Computed values

Compound	Case	Method	Remark	Adsorbate net charge from Bader analysis [e]	Vacuum level shift upon adsorption [eV]
F2 on the chlorinated monoclinic HfO2(-111) slab, terminal Cl at 2.3 nm⁻² and bridging Cl at 6.9 nm⁻²	coverage 0.76 per nm², intact	r2SCAN+rVV10	at best metastable, as a reacted form is lower in r2SCAN+rVV10	-0.29	0.33